## SnIn₂GeP₄ (space group Fmm2)
mBEEF results
remark: doubtful: it includes the strain energy of another functional's geometry
E_f: -0.03 eV atom⁻¹

## Zr₃TiC₂Sn₂ (space group P3m1)
DFT-LDA results
remark: doubtful: it includes the strain energy of another functional's geometry
E_f: -0.83 eV atom⁻¹

## CuCN₂ (space group P6₃/mmc)
r2SCAN meta-GGA results
E_f: 0.31 eV atom⁻¹

## Ni₅Cu₃In₄ (space group P3m1)
DFT-LDA results
remark: doubtful: it includes the strain energy of another functional's geometry
E_f: 0.01 eV atom⁻¹

## Nb₂MoNi (space group P4/mmm)
DFT (PBEsol) results
E_f: -0.09 eV atom⁻¹

## Al₃B₅N₅As₃ (space group P3m1)
HSE06 hybrid DFT results
remark: doubtful: it includes the strain energy of another functional's geometry
E_f: -0.34 eV atom⁻¹

## Zr2Sn (space group Pnma)
DFT-LDA results
E_f: -0.56 eV atom⁻¹

## Cd4ZnO5 (space group I4)
DFT (PBEsol) results
E_f: -1.11 eV atom⁻¹